Simulation summary

crystal; space group; case; functional; result; measured
BiSrBaSb2; Imm2; -; r2SCAN+rVV10; "density ρ 6.44 g/cm³; formation energy with respect to competing phases 15 meV atom⁻¹; energy of cohesion 3.43 eV/atom; total density of states (TDOS) at EF 0.41 per eV per atom"; -
CuNaS; Pnma; -; r2SCAN+rVV10; "density ρ 3.03 g/cm³; formation energy with respect to competing phases 39 meV atom⁻¹; energy of cohesion 3.55 eV/atom"; -
tetragonal BaO2; -; -; DFT-PBEsol; density ρ 5.85 g/cm³; density 5.43 g/cm³ (tetragonal)
HP3-SiS2; -; -; DFT-PBEsol; density ρ 2.35 g/cm³; SiS2 (orthorhombic, Ibam): density 2.02 g/cm³
Ca4P2I; R-3m; -; DFT-r2SCAN; "density ρ 2.58 g/cm³; formation energy with respect to competing phases 50 meV atom⁻¹; energy of cohesion 3.71 eV/atom; total density of states (TDOS) at EF 0.19 per eV per atom"; -
TaAg2CsSe4; Ama2; non-spin-polarized; r2SCAN+rVV10; "density ρ 5.74 g/cm³; energy of cohesion 4.08 eV/atom"; -
BiO(HCO2); Cmme; -; DFT-r2SCAN; "density ρ 5.77 g/cm³; formation energy with respect to competing phases 186 meV atom⁻¹; energy of cohesion 4.49 eV/atom"; -
GeOsS; Pmn2_1; -; DFT-PBEsol; density ρ 10.36 g/cm³; -